Crystal & Space group & Theory & Remark & Pugh's ductility index (B/G) & Speed of longitudinal sound waves [km s⁻¹] & Transverse speed of sound [km s⁻¹] & Debye-averaged speed of sound [km s⁻¹] & Debye temperature [K] & Theoretical minimum κ$_{L}$ [W/(m·K)] \\
\hline
Fe$_{2}$MoB$_{4}$ & Immm, orthorhombic & r2SCAN meta-GGA & metallic, and in good metals electrons carry most of the heat & 1.35 & 8.54 & 5.21 & 5.76 & 844 & 2.6 \\
VF$_{4}$ & Pmna, orthorhombic & r2SCAN+U+rVV10 & - & 1.36 & 4.11 & 2.51 & 2.77 & 359 & 0.96 \\